Within HSE06 ΔSCF on r2SCAN+rVV10 geometries, a C atom (in C12H33N4Zr; bonded to 2 H, N and C; C-N 1.48 Å, C-C 1.51 Å) of reacted Zr(NEtMe)4 (turned into C12H33N4Zr (with H from the slab, on O)) on α-quartz SiO2(0001) with a geminal silanol density of 9.7 nm⁻² (coverage = 0.70/nm2) (remark: not checked against measurements; other products may be lower) is found to have a core-level C 1s binding-energy shift (relative to C bonded to 2 H, N and C in gaseous Zr(NEtMe)4) of 0.77 eV.